When CoSbTe (Pmn21, No. 31) (double counting: fixed, kelvin: 600) is calculated with PBEsol+DMFT at 600 K with a fixed double counting, paramagnetic, the gap in the paramagnetic DMFT spectral function is 0.0 eV, the m*/m_DFT from DMFT is 1.2, the DMFT electronic specific heat coefficient per formula unit is 2.5 mJ/(mol K²), the DMFT long-time local moment along one axis in the paramagnetic state, maximum over sites is 0.1 μB and the maximum instantaneous local moment along a single axis (DMFT) is 1.37 μB. When Cr2PtCs2S4 (Cmme, No. 67) is calculated with GGA-PBE, the ΔE_f is -0.81 eV atom⁻¹.